cubic diamond (C), substitutional Be atom (Be_C), charge -1, spin 1/2, about C3v symmetry, nucleus: Be with 4 C at 1.63 to 1.79 Å, part of the defect, 1.79 Å from the atom with the most spin by HSE06 -> ⁹Be hyperfine tensor principal value of least absolute size -5.57 MHz, principal ⁹Be hyperfine coupling of middle magnitude 5.88 MHz, ⁹Be hyperfine tensor principal value of greatest absolute size 5.88 MHz